{"formula": "tetragonal Rb2KScF6", "xc": "r2SCAN meta-GGA", "ΔEf [eV per atom]": -3.6}
{"formula": "Ca3Au3SnAs2", "sg": "#189", "xc": "r2SCAN meta-GGA", "ΔEf [eV per atom]": -0.9}
{"formula": "Na5SiP3", "sg": "#12", "xc": "r2SCAN meta-GGA", "ΔEf [eV per atom]": -0.5}
{"formula": "Hg2Mo3Te3", "sg": "#187", "xc": "r2SCAN+rVV10", "ΔEf [eV per atom]": -0.1}